DFT results

## monoclinic Cd2OS (space group Cm, monoclinic), neutral oxygen vacancy (site 1 of 2), 32-site supercell, all Δμ = 0 relative to the elemental phases
DFT-r2SCAN results
ΔE_f: 2.96 eV

## monoclinic ZrPtSSe3 (space group Pm, monoclinic), neutral platinum-on-zirconium antisite defect, 24-site supercell, all Δμ = 0 relative to the elemental phases
PET-OMat-S+D3(BJ) (machine-learned potential) results
ΔE_f: 3.03 eV